First-principles data

cubic CoAl (space group Pm$\bar{3}$m), uniaxial deformation normal to the (111) planes, Poisson effect suppressed / RPBE / true tensile stress (at 1.2% tensile strain) 3.99 GPa / true tensile stress (at 3% tensile strain) 9.14 GPa / true tensile stress (at 6% tensile strain) 15.9 GPa / true tensile stress (at 9% tensile strain) 20.8 GPa / true tensile stress (at 12% tensile strain) 24.3 GPa / true tensile stress (at 15% tensile strain) 26.6 GPa
Mo (space group Im$\bar{3}$m), ordered alloy formed by replacing 1 out of every 16 Mo atoms with Be, charge-neutral Mo$_{15}$Be cell with Pm-3m symmetry, uniaxial tensile loading along [100], all other stress components relaxed to zero / PBEsol / true tensile stress (at 1% tensile strain) 3.40 GPa / true tensile stress (at 2.5% tensile strain) 8.13 GPa / true tensile stress (at 5% tensile strain) 15.0 GPa / true tensile stress (at 7.5% tensile strain) 20.5 GPa / true tensile stress (at 10% tensile strain) 24.4 GPa / true tensile stress (at 11.2% tensile strain) 25.2 GPa